atomic Co adsorbed on Co/Si-terminated CoSi2(110) | RPBE//rev-vdW-DF2 (remark: the same calculation in rev-vdW-DF2 missed its lab check) | formation energy relative to Co(s) -1.26 eV
Ti(HF)(NH)F2(ads) on TiN(100) with N/Ti termination | r²SCAN+rVV10//rev-vdW-DF2 (remark: the same calculation in rev-vdW-DF2 missed its lab check; some starts fell apart, so it may be short-lived) | formation energy (reference phases: Ti(s), HF(g), NH3(g), H2(g)) -6.14 eV
O interstitial near the SiO2/Si3N4 interface, 3.2 Å into the amorphous Si3N4 from interface 1, bonded to 2 Si at charge 0, bonded to 2 Si at charge -2, Fermi level at the VBM of amorphous Si3N4, against O2 molecules | DFT-r2SCAN (remark: one site in one model; probably a metastable form; not converged with the cell's size; not checked against measurements) | defect formation energy in charge state -2 -0.15 eV
F_O defect in a-In-Ga-Zn-O with a cation ratio of In:Ga:Zn = 1:3:2, on the oxygen site formerly bound to gallium at 1.84 and 2.01 Å and to zinc at 1.98 and 2.16 Å, Fermi energy at the conduction band edge, with respect to ½F2 and ½O2 | DD-PBE0 (remark: a learned potential made the glass; not checked against measurements; one site in one model) | formation energy in charge state +1 0.33 eV | formation energy in charge state -1 0.49 eV
adsorbed CH3NHCH on Rh(111) | rev-vdW-DF2 (remark: this method missed its lab check) | reaction energy to form it from the gases CH4, NH3 and H2 1.22 eV
CH2N surface species on an WSi2(112) slab (tetragonal, Si-terminated) | r²SCAN+rVV10//rev-vdW-DF2 (remark: the same calculation in rev-vdW-DF2 missed its lab check) | reaction energy to form it from the gases CH4, NH3 and H2 0.99 eV
interstitial F in amorphous InGaZnO4, at a site where it rests at charge -1 as a fluoride ion, with F bonded to Zn at 2.08 Å, In at 2.20 Å, Zn at 2.39 Å, Zn at 2.50 Å, Fermi level at the conduction band minimum, against ½F2 | DFT-HSE06 (remark: a learned potential made the glass; not checked against measurements; one site in one model) | formation energy in charge state -1 -3.13 eV
SiBrI(ads) on TaSi2(10-12) with Si termination | r²SCAN+rVV10//rev-vdW-DF2 (remark: the same calculation in rev-vdW-DF2 missed its lab check; some starts fell apart, so it may be short-lived) | reaction energy of formation from gaseous HBr, SiH4, HI and H2 -2.35 eV
Al(N(CH3)2)3I on the Al termination of Al3Ti(110) | r²SCAN+rVV10//rev-vdW-DF2 (remark: the same calculation in rev-vdW-DF2 missed its lab check) | formation energy relative to Al(s), CH4(g), NH3(g), HI(g) and H2(g) 1.74 eV
adsorbed W(CH3)4 on W(110) | r²SCAN+rVV10//rev-vdW-DF2 (remark: the same calculation in rev-vdW-DF2 missed its lab check) | formation energy relative to W(s), CH4(g) and H2(g) 1.73 eV
NH2 adsorbed on Mo(110) precovered with 7.1 F per nm², 1.12 nm² cell | r²SCAN+rVV10//rev-vdW-DF2 (remark: the same calculation in rev-vdW-DF2 missed its lab check on clean surfaces) | formation energy relative to NH3(g) and H2(g) -1.15 eV | E_ads − E_ads(clean surface), positive if weaker 0.15 eV
Cl_O defect in a-In-Ga-Zn-O with a cation ratio of In:Ga:Zn = 5:1:6, O site with Ga–O = 1.87 Å and Zn–O = 2.02, 2.10, 2.14 Å before defect formation, EF = E_CBM, chemical potentials from ½Cl2 and ½O2 | HISS (remark: a learned potential made the glass; not checked against measurements; one site in one model; may include the glass's own relaxation) | formation energy in charge state +1 1.45 eV | formation energy in charge state -1 2.84 eV
Cl on O's site in amorphous Ga-Zn oxide (Ga:Zn = 1:1), at an O site originally bonded to Ga at 1.83 Å, Ga at 1.84 Å, Zn at 1.98 Å, Fermi level at the conduction band minimum, against ½Cl2 and ½O2 | DD-PBE0 (remark: a learned potential made the glass; not checked against measurements; one site in one model) | formation energy in charge state +1 3.54 eV
self-trapped holes (a peroxide at charge +2) in amorphous In-Ga-Zn oxide (In:Ga:Zn = 2:1:2), on atoms within a few Å of an O site at the top of the valence band, originally bonded to Zn at 1.91 Å, Zn at 1.95 Å, In at 2.04 Å, Zn at 2.22 Å, Fermi level at the conduction band minimum, against the perfect film | HISS (remark: a learned potential made the glass; not checked against measurements, and a related check on crystals missed; one site in one model) | formation energy in charge state +2 4.54 eV
adsorbed CH3C(C)CHC(CH)CH3 on Ru(10-15) | rev-vdW-DF2 (remark: this method missed its lab check) | formation energy relative to CH4(g) and H2(g) 4.30 eV
H/RuAl(100) (adatom, Al-terminated surface, preadsorbed F at 14.9 nm⁻²), surface cell area 1.07 nm² | RPBE//rev-vdW-DF2 (remark: the same calculation in rev-vdW-DF2 missed its lab check on clean surfaces; the surface itself rearranges) | formation energy referenced to gas-phase H2 -0.21 eV | E_ads − E_ads(clean surface), positive if weaker -0.05 eV
SiF(ads) on CoSi(100) with Co/Si termination | optB88-vdW//rev-vdW-DF2 (remark: the same calculation in rev-vdW-DF2 missed its lab check) | reaction energy to form it from the gases HF, SiH4 and H2 -1.43 eV
N_O defect in a-In-Ga-Zn-O with a cation ratio of In:Ga:Zn = 1:1:2, O site, originally CN = 3 with r(O–Ga) = 1.80, 1.88 Å and r(O–Zn) = 1.96 Å, EC − EF = 0, w.r.t. ½N2 and ½O2 | DD-PBE0 (remark: a learned potential made the glass; not checked against measurements, and a related check on crystals missed; a single hole may be bound too weakly; one site in one model) | formation energy in charge state 0 4.37 eV
single N2 molecule in an interstitial position in amorphous 1:5 Ga-Zn oxide, at a site next to a void, relaxing in charge state 0 to molecular N2 with one N not bonded to any metal and the other bonded to Zn at 2.37 Å, Fermi level at the CBM, relative to N2 gas | DFT-HSE06 (remark: a learned potential made the glass; not checked against measurements; without dispersion; one site in one model) | formation energy in charge state 0 1.72 eV
SiH3SiH2SiH2 on Si-terminated C54 TiSi2(111) with 17.6 preadsorbed Ti atoms per nm², surface cell area 1.36 nm² | r²SCAN+rVV10//rev-vdW-DF2 (remark: the same calculation in rev-vdW-DF2 missed its lab check on clean surfaces; the program warned about an electronic state; an adsorbed state may be short-lived) | formation energy relative to SiH4(g) and H2(g) -2.65 eV | E_ads − E_ads(clean surface), positive if weaker -1.85 eV
H_i near the SiO2/Si0.75Ge0.25(001) interface, Si0.75Ge0.25 coherently strained to Si, 2.0 Å into the amorphous SiO2 from interface 2, bonded to 1 O at charge +1, bonded to 1 H at charge -1, Fermi level at the VBM of Si0.75Ge0.25, against H2 molecules | DFT-HSE06 (remark: one site in one model; not checked against measurements) | defect formation energy in charge state +1 0.76 eV
atomic P adsorbed on Al-terminated θ-CuAl2(001) | r²SCAN+rVV10//rev-vdW-DF2 (remark: the same calculation in rev-vdW-DF2 missed its lab check) | formation energy relative to PH3(g) and H2(g) -1.51 eV
CH3N adsorbed on N-terminated ε-TaN(10-11) | optB88-vdW//rev-vdW-DF2 (remark: the same calculation in rev-vdW-DF2 missed its lab check) | reaction energy to form it from the gases CH4, NH3 and H2 -0.90 eV
Al(N(CH3)3) adsorbed on Ni(111) | rev-vdW-DF2 (remark: this method missed its lab check) | formation energy (reference phases: Al(s), CH4(g), NH3(g), H2(g)) 0.55 eV
a-In-Ga-Zn-O (In:Ga:Zn = 4:1:1) containing an O_i defect, at a site where it rests at charge 0 as a peroxide ion, with O bonded to In at 2.21 Å, In at 2.24 Å, and O bonded to In at 2.16 Å, In at 2.19 Å, In at 2.36 Å, Fermi level at the conduction band minimum, against ½O2 | HSE06 (relaxed in HSE06) (remark: a learned potential made the glass; not checked against measurements, and a related check on crystals missed; one site in one model) | formation energy in charge state 0 0.81 eV | formation energy in charge state -2 -0.55 eV
cyclo[CH2CH2CH2CH2CH2CH2CH2CH] adsorbed on Ir(111) | rev-vdW-DF2 (remark: this method missed its lab check) | formation energy relative to CH4(g) and H2(g) 5.10 eV
interstitial H in amorphous In-Ga-Zn oxide (In:Ga:Zn = 5:1:3), mean over 6 sites with 2 In + 1 Zn around the hydroxyl's O, Fermi level at the conduction band minimum, against ½H2 | DFT-HSE06 (remark: a learned potential made the glass; not checked against measurements) | formation energy in charge state +1 -1.13 eV
a-In-Ga-Zn-O (In:Ga:Zn = 10:1:1) containing an O_i defect, site forming a peroxide O–O dimer in charge state 0, first O bound to In (2.09, 2.24 Å), second to Zn (2.06 Å) and In (2.14 Å), Fermi energy at the conduction band edge, with respect to ½O2 | DFT-r2SCAN (remark: a learned potential made the glass; not checked against measurements, and a related check on crystals missed; a single hole may be bound too weakly; one site in one model; a lower form of another sort isn't counted) | formation energy in charge state -1 0.29 eV
CNH adsorbed on Co(0001) | optB88-vdW//rev-vdW-DF2 (remark: the same calculation in rev-vdW-DF2 missed its lab check) | reaction energy to form it from the gases CH4, NH3 and H2 1.74 eV
AlClI3(ads) on IrAl(110) with Al/Ir termination | RPBE//rev-vdW-DF2 (remark: the same calculation in rev-vdW-DF2 missed its lab check; a bond is so stretched that an adsorbate may be little more than its pieces; some starts fell apart, so it may be short-lived) | formation energy (reference phases: Al(s), HCl(g), HI(g), H2(g)) -5.36 eV
nitrogen vacancy near the Si3N4/Si(001) interface, 0.3 Å into the amorphous Si3N4 from interface 1, site bonded to 3 Si, EF at the VBM of Si, vs. N2 molecules | DFT-r2SCAN (remark: one site in one model; the carrier is trapped on other atoms nearby; the defect moves or rebonds away from this site; not converged with the cell's size; not checked against measurements) | defect formation energy in charge state 0 3.11 eV
O vacancy near the interface of the (001) face of monoclinic HfO2 on amorphous SiO2, 4.6 Å into the amorphous SiO2 from interface 2, at a site bonded to 2 Si, Fermi level at the VBM of monoclinic HfO2, against O2 molecules | DFT-r2SCAN (remark: one site in one model; not converged with the cell's size; not checked against measurements) | defect formation energy in charge state +2 3.57 eV